First-principles data

CdGa2MgPt4 (space group #65) by PET-MAD-S 1.6 (machine-learned potential) (remark: doubtful: the cell and its end members may not have kept one structure) → mixing energy relative to MgPt2Ga and CdPt2Ga in the I4/mmm structure 3.617 meV per atom
CoFePd4 (space group #123) by PET-OMat-S (machine-learned potential) → GH 65.46 GPa, E_VRH 169.7 GPa, second-order elastic constant C11 245.9 GPa, second-order elastic constant C12 61.01 GPa, second-order elastic constant C13 110.6 GPa, second-order elastic constant C33 192.6 GPa
CmCl3 (space group P63/m), (10-10) surface, 12.7 Å film by HSE12 (remark: doubtful: it includes the strain energy of another functional's geometry) → specific surface energy 0.1 J m⁻²
A15 SiV3, Pb substituting for Si, 25% Pb by vdW-DF-cx → electronic DOS in a window of about ±0.4 eV centered on the Fermi energy 1.145 states/eV per atom
Pt7Rh4Ru (space group #164), Pd substituting for Rh (site 1 of 2), 25% Pd by hybrid DFT (HSE06) → electronic DOS in a window of about ±0.4 eV centered on the Fermi energy 1.090 states/eV per atom
ordered Sn0.8Ge0.2Se2 (space group #164), In substituting for Sn (site 2 of 2), 1 in 12 by r²SCAN+D3(BJ) → ΔE_sub 0.4 eV
Br2Cl2Cs2Pb (space group #139) by PET-OMat-S (machine-learned potential) → compression modulus 14 GPa
HfNiAl5 (space group P4/mmm), Ti substituting for Hf, 1 in 4 by optB88-vdW (remark: doubtful: it includes the strain energy of another functional's geometry) → ΔE_sub 0.1 eV
Al8Co4Cu3Ir (space group #25), Li substituting for Cu (next to 8 Al, 5 Cu and 1 Ir), 1 in 6 by DFT (PBEsol) → unit-cell edge length a 2.893 angstrom, b-axis lattice constant 5.783 angstrom, unit cell dimension c 11.65 angstrom, doped-site bond distance d_avg, averaged over the 14 nearest neighbours 2.737 angstrom, relative change in volume per atom 0.423 %
TiPt2Al (space group P4/mmm), (110) surface, 4.0 Å film by MS-B86bl (remark: doubtful: it includes the strain energy of another functional's geometry) → specific surface energy 1.9 J m⁻²
Rh2CoAl (space group Fm-3m), (110) surface, 6.3 Å film by DFT (r2SCAN) → E_vac − EF 4.8 eV
CsSbSn (space group #186) by WC → orientationally averaged effective hole mass (harmonic average) 0.200 m_0
palmierite-type Ba3Nb2O8, Ca substituting for Ba (6-fold site), 1 in 12 by DFT (r2SCAN) → unit-cell edge length a 6.054 angstrom, unit cell dimension c 21.09 angstrom, doped-site bond distance d_avg, averaged over the 6 nearest neighbours 2.475 angstrom, relative change in volume per atom -1.529 %
Al5As2In3P6 (space group #6), Hf substituting for In (site 2 of 3), 1 in 6 by r²SCAN+rVV10 (remark: doubtful: it includes the strain energy of another functional's geometry) → ΔE_sub 0.5 eV
Ga2In3Sn2 (space group #12) by DFT (PBEsol) → volume 24 Å³/atom
orthorhombic CaNbO3(001), 8.2 Å film by DFT (r2SCAN) → average nearest-neighbor distance 2.049 angstrom, height difference between the highest and lowest nuclei in the film 7.232 angstrom, shortest interatomic distance 1.852 angstrom
Fe5Al6 (space group Immm) by DFT (PBEsol) → net spin moment 0.4 μB/atom
KZnSb (space group P-6m2), (11-20) surface, 9.0 Å film by PET-OMat-S (machine-learned potential) → specific surface energy 0.3 J m⁻²
CrFe4Pt18V (space group #139) by DFT (r2SCAN) (remark: not the ground state) → electronic DOS in a window of about ±0.4 eV centered on the Fermi energy 0.807 states/eV per atom, spin polarization ratio near the Fermi energy -1.45 %, largest normal-mode wavenumber at the simulation cell's Brillouin-zone center 220.9 cm⁻¹, highest spin moment of any atom 3.616 μ_B, mixing energy relative to VFe2Pt9 and CrFe2Pt9 in the P4/mmm structure 0.647 meV per atom
AgLaMo2O8 (space group #82) by WC (remark: doubtful: it includes the strain energy of another functional's geometry) → formation energy -2.2 eV atom⁻¹
Ca2HfZrSb4 (space group P2/m) by v2-sregTM → electronic DOS in a window of about ±0.4 eV centered on the Fermi energy 0.250 states/eV per atom
CoCrPt2(100) (space group #139), 3.7 Å film by PBEsol+SOC (remark: not the ground state) → electronic DOS in a window of about ±0.2 eV centered on the Fermi energy 1.863 states/eV per atom, highest spin moment of any atom 3.492 μ_B, largest magnitude of the atomic orbital moment μL 0.084 μ_B
Al2C (space group P63/mmc), (11-20) surface, 9.3 Å film by MS-B86bl (remark: doubtful: the gap is so narrow that the bands may be crossed or inverted) → calculated smallest direct gap 0.131 eV
Al2B2Mn3(100) (space group #65), 5.7 Å film by DFT (r2SCAN) → electronic DOS in a window of about ±0.2 eV centered on the Fermi energy 0.485 states/eV per atom, spin polarization ratio near the Fermi energy -10.05 %, highest spin moment of any atom 3.966 μ_B